K$_{4}$SiGeSb$_{4}$ (No. 23) / DFT-PBEsol / bulk modulus 18 GPa
PtCo$_{2}$Pd (No. 99) / EAM (force field) / bulk modulus 213 GPa
NbVW$_{2}$ (No. 225) / DFT-PBEsol / bulk modulus 254 GPa
SnSi6C (Pm) / SOGGA / bulk modulus 98 GPa